Computed values

CuGaC4PN3 (R3m) by r2SCAN (remark: doubtful: the cell and its end members may not have kept one structure) -> excess enthalpy over a mechanical mixture of P-43m CuGaC<sub>4</sub>N<sub>4</sub> and P-43m CuGaC<sub>4</sub>P<sub>4</sub> -33.15 meV atom⁻¹